{"formula": "Cu(111) on Er2O2Se(0001)", "xc": "r2SCAN+rVV10 with HSE06 band edges", "remark": "this method failed a lab check: a barrier's change between two metals on one substrate; 4f levels left out", "Ec − EF at the interface [eV]": 1.70, "EF − Ev at the interface [eV]": 1.27}
{"formula": "Fm-3m TiN(100) on R-3m SnSb2Te4(0001)", "xc": "r2SCAN+rVV10 with HSE06 band edges", "remark": "this method failed a lab check: a barrier's change between two metals on one substrate", "Ec − EF at the interface [eV]": -0.435, "EF − Ev at the interface [eV]": 0.653}
{"formula": "rock-salt NbN(100) on GaS(0001)", "xc": "r2SCAN+rVV10 with HSE06 band edges", "remark": "this method failed a lab check: a barrier's change between two metals on one substrate", "Ec − EF at the interface [eV]": 0.215, "EF − Ev at the interface [eV]": 2.06}
{"formula": "Cu(100) on MgGeP2(001)", "xc": "r2SCAN+rVV10 with HSE06 band edges", "remark": "this method failed a lab check: a barrier's change between two metals on one substrate", "Ec − EF at the interface [eV]": 1.36, "EF − Ev at the interface [eV]": 0.726}
{"formula": "Sb(0001) deposited on SiO2(0001) (quartz structure)", "xc": "r2SCAN+rVV10 with HSE06 band edges", "Ec − EF at the interface [eV]": 2.27}
{"formula": "Ag(111) on Mg4Ta2O9(0001)", "xc": "r2SCAN+rVV10 with HSE06 band edges", "remark": "this method failed a lab check: a barrier's change between two metals on one substrate", "Ec − EF at the interface [eV]": 2.66, "EF − Ev at the interface [eV]": 3.23}
{"formula": "Hf(0001) on SrWO4(001), coincidence cell 2", "xc": "r2SCAN+rVV10 with HSE06 band edges", "remark": "this method failed a lab check: a barrier's change between two metals on one substrate", "Ec − EF at the interface [eV]": 0.761, "EF − Ev at the interface [eV]": 5.19}
{"formula": "Re(10-10) on CuGaTe2(110)", "xc": "r2SCAN+rVV10 with HSE06 band edges", "remark": "this method failed a lab check: a barrier's change between two metals on one substrate", "Ec − EF at the interface [eV]": 0.660, "EF − Ev at the interface [eV]": 0.540}
{"formula": "TiC(100) on cubic CdS(110)", "xc": "r2SCAN+rVV10 with HSE06 band edges", "remark": "this method failed a lab check: a barrier's change between two metals on one substrate", "Ec − EF at the interface [eV]": 0.849, "EF − Ev at the interface [eV]": 1.26}
{"formula": "monolayer MoS2 on ZrN(100)", "xc": "r2SCAN+rVV10 with HSE06 band edges", "remark": "this method failed a lab check: a barrier's change between two contacts, against spectra", "Ec − EF at the interface [eV]": 0.224, "EF − Ev at the interface [eV]": 1.85}
{"formula": "Pnma NiSi(001) on P21/c HfO2(10-1)", "xc": "r2SCAN+rVV10 with HSE06 band edges", "remark": "this method failed a lab check: a barrier's change between two metals on one substrate", "Ec − EF at the interface [eV]": 1.81, "EF − Ev at the interface [eV]": 3.85}
{"formula": "rock-salt NbN(100) on PrOCl(001)", "xc": "r2SCAN+rVV10 with HSE06 band edges", "remark": "this method failed a lab check: a barrier's change between two metals on one substrate; 4f levels left out", "Ec − EF at the interface [eV]": 1.11, "EF − Ev at the interface [eV]": 4.79}